{"compound": "KNiAsO4", "space_group": "R-3", "method": "r2SCAN+U", "√⟨u²⟩ per Cartesian component for K at 0 K [Å]": 0.060, "√⟨u²⟩ per Cartesian component for Ni at 0 K [Å]": 0.040, "√⟨u²⟩ per Cartesian component for As at 0 K [Å]": 0.035, "√⟨u²⟩ per Cartesian component for O at 0 K [Å]": 0.058}
{"compound": "perovskite potassium trifluorocobaltate(II)", "method": "r2SCAN+U", "√⟨u²⟩ per Cartesian component for K at 0 K [Å]": 0.061, "√⟨u²⟩ per Cartesian component for Co at 0 K [Å]": 0.039, "√⟨u²⟩ per Cartesian component for F at 0 K [Å]": 0.070}
{"compound": "Zr3Al2", "space_group": "P42/mnm", "method": "DFT (r2SCAN)", "√⟨u²⟩ per Cartesian component for Zr at 0 K [Å]": 0.039, "√⟨u²⟩ per Cartesian component for Al at 0 K [Å]": 0.051}
{"compound": "BaZnOS", "space_group": "Cmcm", "method": "DFT (r2SCAN)", "√⟨u²⟩ per Cartesian component for Ba at 0 K [Å]": 0.038, "√⟨u²⟩ per Cartesian component for Zn at 0 K [Å]": 0.043, "√⟨u²⟩ per Cartesian component for O at 0 K [Å]": 0.067, "√⟨u²⟩ per Cartesian component for S at 0 K [Å]": 0.052}
{"compound": "inverse spinel copper(II) gallate", "space_group": "Imma, No. 74", "method": "DFT (r2SCAN)", "√⟨u²⟩ per Cartesian component for Cu at 0 K [Å]": 0.039, "√⟨u²⟩ per Cartesian component for Ga at 0 K [Å]": 0.036, "√⟨u²⟩ per Cartesian component for O at 0 K [Å]": 0.051}
{"compound": "Sr₃CuPtO₆", "space_group": "C2/c, No. 15", "method": "DFT (r2SCAN)", "√⟨u²⟩ per Cartesian component for Sr at 0 K [Å]": 0.039, "√⟨u²⟩ per Cartesian component for Cu at 0 K [Å]": 0.041, "√⟨u²⟩ per Cartesian component for Pt at 0 K [Å]": 0.026, "√⟨u²⟩ per Cartesian component for O at 0 K [Å]": 0.057}
{"compound": "Ca3Cu2O5", "space_group": "Immm", "method": "DFT (r2SCAN)", "√⟨u²⟩ per Cartesian component for Ca at 0 K [Å]": 0.046, "√⟨u²⟩ per Cartesian component for Cu at 0 K [Å]": 0.038, "√⟨u²⟩ per Cartesian component for O at 0 K [Å]": 0.059}
{"compound": "tetragonal yttrium disilicide", "method": "DFT (r2SCAN)", "√⟨u²⟩ per Cartesian component for Y at 0 K [Å]": 0.043, "√⟨u²⟩ per Cartesian component for Si at 0 K [Å]": 0.054}
{"compound": "trilithium hexahydroaluminate", "space_group": "R3̄, No. 148", "method": "DFT (r2SCAN)", "√⟨u²⟩ per Cartesian component for Li at 0 K [Å]": 0.094, "√⟨u²⟩ per Cartesian component for Al at 0 K [Å]": 0.055, "√⟨u²⟩ per Cartesian component for H at 0 K [Å]": 0.140}
{"compound": "Ag₂P₂O₇", "space_group": "C2/c, No. 15", "method": "DFT (r2SCAN)", "√⟨u²⟩ per Cartesian component for Ag at 0 K [Å]": 0.041, "√⟨u²⟩ per Cartesian component for P at 0 K [Å]": 0.043, "√⟨u²⟩ per Cartesian component for O at 0 K [Å]": 0.063}
{"compound": "Ca₃NbN₃", "space_group": "Cmcm, No. 63", "method": "DFT (r2SCAN)", "√⟨u²⟩ per Cartesian component for Ca at 0 K [Å]": 0.049, "√⟨u²⟩ per Cartesian component for Nb at 0 K [Å]": 0.034, "√⟨u²⟩ per Cartesian component for N at 0 K [Å]": 0.062}
{"compound": "Mg₂GeI₆", "space_group": "P3̄1m, No. 162", "method": "r2SCAN+rVV10", "√⟨u²⟩ per Cartesian component for Mg at 0 K [Å]": 0.067, "√⟨u²⟩ per Cartesian component for Ge at 0 K [Å]": 0.052, "√⟨u²⟩ per Cartesian component for I at 0 K [Å]": 0.045}
{"compound": "Ge₃O₄", "space_group": "P4₂/mbc, No. 135", "method": "DFT (r2SCAN)", "√⟨u²⟩ per Cartesian component for Ge at 0 K [Å]": 0.039, "√⟨u²⟩ per Cartesian component for O at 0 K [Å]": 0.055}
{"compound": "BaZnSi₃O₈", "space_group": "P1̄, No. 2", "method": "DFT (r2SCAN)", "√⟨u²⟩ per Cartesian component for Ba at 0 K [Å]": 0.041, "√⟨u²⟩ per Cartesian component for Zn at 0 K [Å]": 0.043, "√⟨u²⟩ per Cartesian component for Si at 0 K [Å]": 0.042, "√⟨u²⟩ per Cartesian component for O at 0 K [Å]": 0.062}
{"compound": "Sm3SbO3", "space_group": "C2/m", "method": "DFT (r2SCAN)", "√⟨u²⟩ per Cartesian component for Sm at 0 K [Å]": 0.033, "√⟨u²⟩ per Cartesian component for Sb at 0 K [Å]": 0.038, "√⟨u²⟩ per Cartesian component for O at 0 K [Å]": 0.058}
{"compound": "CrTiTaO₆", "space_group": "P4₂nm, No. 102", "method": "r2SCAN+U", "√⟨u²⟩ per Cartesian component for Cr at 0 K [Å]": 0.035, "√⟨u²⟩ per Cartesian component for Ti at 0 K [Å]": 0.041, "√⟨u²⟩ per Cartesian component for Ta at 0 K [Å]": 0.030, "√⟨u²⟩ per Cartesian component for O at 0 K [Å]": 0.052}
{"compound": "LiSi2B", "space_group": "P42/nmc", "method": "DFT (r2SCAN)", "√⟨u²⟩ per Cartesian component for Li at 0 K [Å]": 0.091, "√⟨u²⟩ per Cartesian component for Si at 0 K [Å]": 0.046, "√⟨u²⟩ per Cartesian component for B at 0 K [Å]": 0.056}
{"compound": "cubic double perovskite barium magnesium tungstate", "method": "DFT (r2SCAN)", "√⟨u²⟩ per Cartesian component for Ba at 0 K [Å]": 0.035, "√⟨u²⟩ per Cartesian component for Mg at 0 K [Å]": 0.050, "√⟨u²⟩ per Cartesian component for W at 0 K [Å]": 0.026, "√⟨u²⟩ per Cartesian component for O at 0 K [Å]": 0.056}
{"compound": "TaSbF10", "space_group": "P-1", "method": "r2SCAN+rVV10", "√⟨u²⟩ per Cartesian component for Ta at 0 K [Å]": 0.036, "√⟨u²⟩ per Cartesian component for Sb at 0 K [Å]": 0.037, "√⟨u²⟩ per Cartesian component for F at 0 K [Å]": 0.070}
{"compound": "ordered Ge₀.₅Si₀.₅O₂", "space_group": "P3₁21, No. 152", "method": "DFT (r2SCAN)", "√⟨u²⟩ per Cartesian component for Ge at 0 K [Å]": 0.037, "√⟨u²⟩ per Cartesian component for Si at 0 K [Å]": 0.043, "√⟨u²⟩ per Cartesian component for O at 0 K [Å]": 0.060}
{"compound": "Tm₂Cu(SO₄)₂(TeO₃)₂", "space_group": "P1̄, No. 2", "method": "DFT (r2SCAN)", "√⟨u²⟩ per Cartesian component for Tm at 0 K [Å]": 0.032, "√⟨u²⟩ per Cartesian component for Cu at 0 K [Å]": 0.041, "√⟨u²⟩ per Cartesian component for Te at 0 K [Å]": 0.033, "√⟨u²⟩ per Cartesian component for S at 0 K [Å]": 0.041, "√⟨u²⟩ per Cartesian component for O at 0 K [Å]": 0.060}
{"compound": "Ca₂Zn₂As₃", "space_group": "C2/m, No. 12", "method": "DFT (r2SCAN)", "√⟨u²⟩ per Cartesian component for Ca at 0 K [Å]": 0.053, "√⟨u²⟩ per Cartesian component for Zn at 0 K [Å]": 0.048, "√⟨u²⟩ per Cartesian component for As at 0 K [Å]": 0.042}
{"compound": "ErAsSe", "space_group": "Pnma, No. 62", "method": "DFT (r2SCAN)", "√⟨u²⟩ per Cartesian component for Er at 0 K [Å]": 0.033, "√⟨u²⟩ per Cartesian component for As at 0 K [Å]": 0.041, "√⟨u²⟩ per Cartesian component for Se at 0 K [Å]": 0.039}
{"compound": "Ca4Hf4O11", "space_group": "Pm", "method": "DFT (r2SCAN)", "√⟨u²⟩ per Cartesian component for Ca at 0 K [Å]": 0.050, "√⟨u²⟩ per Cartesian component for Hf at 0 K [Å]": 0.028, "√⟨u²⟩ per Cartesian component for O at 0 K [Å]": 0.059}